DFT results

crystal  system  method  remark  result
O vacancy near the amorphous SiO2/β-Ga2O3(-201) interface  1.7 Å into the β-Ga2O3 from interface 1, total charge 0, reaction: the O vacancy + H2 → 2 H on its cations  r2SCAN+rVV10  one path at one site in one model; the start was held apart, and is no minimum; not checked against measurements  energy change from the isolated neutral site and gaseous H2 to the initial state 1.18 eV
an O vacancy near the interface of amorphous Al2O3 on monolayer WSe2  1.7 Å into the amorphous Al2O3 from interface 1, total charge 0, reaction: the O vacancy + H2 → 2 H on its cations  HSE06+D3(BJ)  one path at one site in one model; an end point may not be fully relaxed; may include a change elsewhere in the stack; not checked against measurements  energy change from the isolated neutral site and gaseous H2 to the initial state 0.27 eV; TS energy referenced to the separated reactants, neutral site and gas-phase H2 1.32 eV; final-state energy relative to the isolated neutral site and gas-phase H2 -0.46 eV
O vacancy near the o-Hf0.5Zr0.5O2(100)/a-Al2O3 interface  1.3 Å into the amorphous Al2O3 from interface 1, total charge 0, reaction: the O vacancy + H2 → 2 H on its cations  r2SCAN+rVV10  one path at one site in one model; the H2 is bound to the site; the reactants have a lower arrangement; not checked against measurements  energy change from the isolated neutral site and gaseous H2 to the initial state 1.32 eV
regular Si-N bond near the nitridated SiO2/4H-SiC interface on either polar face of 4H-SiC  1.2 Å into the 4H-SiC from interface 2, the C face, (000-1), of 4H-SiC against nitrided SiO2, total charge 0, reaction: Si-N + H2 → Si-H + H-N  HSE  one path at one site in one model; not checked against measurements  energy change from the isolated neutral site and gaseous H2 to the initial state 0.38 eV; TS energy referenced to the separated reactants, neutral site and gas-phase H2 2.12 eV; final-state energy relative to the isolated neutral site and gas-phase H2 1.35 eV
an O vacancy near the interface of Al2SiO5 on GaN(0001)  0.8 Å into the amorphous Al2SiO5 from interface 1, the Ga face, (0001), of GaN against Al2SiO5, total charge 0, reaction: the O vacancy + H2 → 2 H on its cations  HSE  one path at one site in one model; the reactants have a lower arrangement; not checked against measurements  energy change from the isolated neutral site and gaseous H2 to the initial state 1.02 eV
O vacancy in the interfacial region between an amorphous Al2O3 film and the ZnO(11-20) substrate  5.3 Å into the amorphous Al2O3 from interface 1, total charge 0, reaction: the O vacancy + H2 → 2 H on its cations  r²SCAN  one path at one site in one model; not checked against measurements  energy change from the isolated neutral site and gaseous H2 to the initial state 0.37 eV; TS energy referenced to the separated reactants, neutral site and gas-phase H2 1.02 eV; final-state energy relative to the isolated neutral site and gas-phase H2 -0.78 eV